{"compound": "monoclinic I5In2Tl3", "space_group": "C2/m", "method": "r2SCAN+rVV10", "mean Bader charge (Tl) [e]": 0.58, "mean Bader charge (In) [e]": 0.63, "mean Bader charge (I) [e]": -0.60}
{"compound": "Y2Sc2BiSb", "space_group": "I4mm", "method": "r2SCAN+rVV10", "mean Bader charge (Y) [e]": 1.45, "mean Bader charge (Sc) [e]": 0.79, "mean Bader charge (Bi) [e]": -2.18, "mean Bader charge (Sb) [e]": -2.30}
{"compound": "orthorhombic IrYZn2", "space_group": "Pnma", "method": "r²SCAN", "mean Bader charge (Y) [e]": 1.69, "mean Bader charge (Ir) [e]": -1.68, "mean Bader charge (Zn) [e]": -0.01}
{"compound": "PuRuSb", "space_group": "P-62m", "method": "r²SCAN", "mean Bader charge (Pu) [e]": 1.25, "mean Bader charge (Ru) [e]": -0.89, "mean Bader charge (Sb) [e]": -0.36}
{"compound": "ScHBr2", "space_group": "P63/mmc", "method": "r2SCAN+rVV10", "mean Bader charge (Sc) [e]": 1.84, "mean Bader charge (H) [e]": -0.59, "mean Bader charge (Br) [e]": -0.63}
{"compound": "triclinic C16H13Cl3N2O3S", "space_group": "P-1", "method": "r2SCAN+rVV10", "mean Bader charge (C) [e]": 0.32, "mean Bader charge (H) [e]": 0.09, "mean Bader charge (O) [e]": -1.19, "mean Bader charge (N) [e]": -1.29, "mean Bader charge (S) [e]": 0.32, "mean Bader charge (Cl) [e]": -0.17}
{"compound": "hexagonal Si5Sr3", "space_group": "P-62m", "method": "r²SCAN", "mean Bader charge (Sr) [e]": 1.36, "mean Bader charge (Si) [e]": -0.82}
{"compound": "monoclinic Cu2In2Sr", "space_group": "C2/m", "method": "r²SCAN", "mean Bader charge (Sr) [e]": 1.38, "mean Bader charge (Cu) [e]": -0.52, "mean Bader charge (In) [e]": -0.17}
{"compound": "LaCo4Sn6", "space_group": "I-42m", "method": "r²SCAN", "mean Bader charge (La) [e]": 1.40, "mean Bader charge (Co) [e]": -0.42, "mean Bader charge (Sn) [e]": 0.04}
{"compound": "Na5Pr4Ge4O16F", "space_group": "I-4", "method": "r²SCAN", "mean Bader charge (Na) [e]": 0.89, "mean Bader charge (Pr) [e]": 2.27, "mean Bader charge (Ge) [e]": 2.39, "mean Bader charge (O) [e]": -1.39, "mean Bader charge (F) [e]": -0.85}
{"compound": "ScNbSb", "space_group": "I4/mmm", "method": "r²SCAN", "mean Bader charge (Sc) [e]": 1.44, "mean Bader charge (Nb) [e]": 0.27, "mean Bader charge (Sb) [e]": -1.71}
{"compound": "tetragonal Ba2InOSr", "space_group": "P4/mmm", "method": "r2SCAN+rVV10", "mean Bader charge (Ba) [e]": 1.13, "mean Bader charge (Sr) [e]": 1.30, "mean Bader charge (In) [e]": -2.04, "mean Bader charge (O) [e]": -1.52}
{"compound": "cubic CrMoTiW", "space_group": "F-43m", "method": "r²SCAN", "mean Bader charge (Ti) [e]": 1.22, "mean Bader charge (W) [e]": -0.70, "mean Bader charge (Mo) [e]": -0.57, "mean Bader charge (Cr) [e]": 0.05}
{"compound": "monoclinic potassium hexafluorocuprate(III) (K3CuF6)", "space_group": "P2_1/c", "method": "r²SCAN", "mean Bader charge (K) [e]": 0.90, "mean Bader charge (Cu) [e]": 1.75, "mean Bader charge (F) [e]": -0.74}
{"compound": "HfTaNi4", "space_group": "Imma", "method": "r²SCAN", "mean Bader charge (Hf) [e]": 1.55, "mean Bader charge (Ta) [e]": 1.22, "mean Bader charge (Ni) [e]": -0.69}
{"compound": "orthorhombic Sc2SeSn", "space_group": "Pmmn", "method": "r²SCAN", "mean Bader charge (Sc) [e]": 1.55, "mean Bader charge (Sn) [e]": -1.63, "mean Bader charge (Se) [e]": -1.48}
{"compound": "Pd5AlTe", "space_group": "P4/mmm", "method": "r²SCAN", "mean Bader charge (Pd) [e]": -0.39, "mean Bader charge (Al) [e]": 1.75, "mean Bader charge (Te) [e]": 0.21}
{"compound": "monoclinic Al2Au3Pd2", "space_group": "C2/m", "method": "r²SCAN", "mean Bader charge (Pd) [e]": -0.85, "mean Bader charge (Au) [e]": -0.70, "mean Bader charge (Al) [e]": 1.90}
{"compound": "trigonal AuBa6N", "space_group": "P-31m", "method": "r2SCAN+rVV10", "mean Bader charge (Ba) [e]": 0.61, "mean Bader charge (Au) [e]": -1.76, "mean Bader charge (N) [e]": -1.87}
{"compound": "orthorhombic P3Sc2Zr", "space_group": "Pnma", "method": "r²SCAN", "mean Bader charge (Sc) [e]": 1.68, "mean Bader charge (Zr) [e]": 1.83, "mean Bader charge (P) [e]": -1.73}
{"compound": "orthorhombic CuIn3Sr2", "space_group": "Fmmm", "method": "r²SCAN", "mean Bader charge (Sr) [e]": 1.35, "mean Bader charge (Cu) [e]": -0.60, "mean Bader charge (In) [e]": -0.70}
{"compound": "cubic FeMnRhSi", "space_group": "F-43m", "method": "r²SCAN", "mean Bader charge (Mn) [e]": 0.72, "mean Bader charge (Fe) [e]": 0.00, "mean Bader charge (Rh) [e]": -1.00, "mean Bader charge (Si) [e]": 0.28}
{"compound": "monoclinic potassium hydroxide (KOH)", "space_group": "P2_1/c", "method": "r²SCAN", "mean Bader charge (K) [e]": 0.84, "mean Bader charge (O) [e]": -1.37, "mean Bader charge (H) [e]": 0.53}
{"compound": "trigonal CdCl9Cs3Hg2", "space_group": "P-3m1", "method": "r2SCAN+rVV10", "mean Bader charge (Cs) [e]": 0.88, "mean Bader charge (Hg) [e]": 0.97, "mean Bader charge (Cd) [e]": 1.23, "mean Bader charge (Cl) [e]": -0.65}
{"compound": "C11H15Cl2NO6", "space_group": "P-1", "method": "r2SCAN+rVV10", "mean Bader charge (C) [e]": 0.52, "mean Bader charge (H) [e]": 0.20, "mean Bader charge (O) [e]": -1.19, "mean Bader charge (N) [e]": -1.11, "mean Bader charge (Cl) [e]": -0.24}
{"compound": "monoclinic Cs4O4Pb", "space_group": "P2_1/c", "method": "r2SCAN+rVV10", "mean Bader charge (Cs) [e]": 0.81, "mean Bader charge (Pb) [e]": 1.77, "mean Bader charge (O) [e]": -1.26}
{"compound": "tetragonal In6Pd4Y", "space_group": "I-42m", "method": "r²SCAN", "mean Bader charge (Y) [e]": 1.71, "mean Bader charge (Pd) [e]": -0.91, "mean Bader charge (In) [e]": 0.32}
{"compound": "C11H11N3O", "space_group": "P21", "method": "r2SCAN+rVV10", "mean Bader charge (C) [e]": 0.20, "mean Bader charge (H) [e]": 0.17, "mean Bader charge (O) [e]": -1.27, "mean Bader charge (N) [e]": -0.94}
{"compound": "cubic EuPb3", "space_group": "Pm-3m", "method": "r²SCAN", "mean Bader charge (Eu) [e]": 1.22, "mean Bader charge (Pb) [e]": -0.41}
{"compound": "rhombohedral CInTi6", "space_group": "R-3", "method": "r²SCAN", "mean Bader charge (Ti) [e]": 0.67, "mean Bader charge (In) [e]": -1.58, "mean Bader charge (C) [e]": -2.47}
{"compound": "monoclinic Cu9Ni3Y", "space_group": "C2/m", "method": "r²SCAN", "mean Bader charge (Y) [e]": 1.79, "mean Bader charge (Ni) [e]": -0.27, "mean Bader charge (Cu) [e]": -0.11}
{"compound": "Rb2HgNpCl6", "space_group": "R3", "method": "r2SCAN+U", "mean Bader charge (Rb) [e]": 0.89, "mean Bader charge (Hg) [e]": 0.02, "mean Bader charge (Np) [e]": 2.36, "mean Bader charge (Cl) [e]": -0.69}